Calculated properties

We ran r²SCAN on ZrIrCu in Cmcm (at 20 GPa) (remark: without LO-TO splitting) and found that its top zone-centre optical mode is 273 cm^-1.
We ran SG4 on Sc2AlGa in No. 38 and found that its average volume per atom is 19 Å3/atom.
We ran GGA-PBEsol on Cd6ZnSe7 in No. 160 and found that its CBM effective mass is 0.05 mₑ.
When Hg2SiS4 in No. 82 is calculated with MACE-MPA-0 (machine-learned potential), the stiffness matrix element C44 is 20.78 GPa, the Poisson's ratio from the Hill-averaged bulk and shear moduli is 0.263, the aggregate compressional wave velocity V_P is 3.126 km/s, the transverse acoustic velocity v_T in polycrystalline form is 1.772 km/s and the Debye temperature from elastic wave velocities is 203.0 K.
We ran GGA-PBEsol on ScZrIn6 in No. 123 and found that its formation energy from the elements is -0.3 eV per atom.
When CaPbO3 in No. 12 is calculated with HSE, the calculated band-gap energy is 2.1 eV.
We ran r²SCAN on Pd5Pt3Si4 in No. 121 and found that its average volume per atom is 15 Å3/atom.
When TaMo2SiC4 in No. 156 is calculated with HSE, the calculated band-gap energy is 0.0 eV.
We ran GGA-PBEsol on Sr7MgSi4 in No. 215 and found that its average volume per atom is 34 Å3/atom.
We ran GGA-PBEsol on CaZnF5 in C2/c and found that its Debye temperature from elastic wave velocities is 369.6 K.
We ran optB88-vdW on Li5AgH4At2 in No. 21 and found that its hole conductivity effective mass (directional harmonic mean) is 0.503 mₑ.
When MgGeAs2 in No. 33 is calculated with r²SCAN+D3(BJ), the average volume per atom is 24 Å3/atom.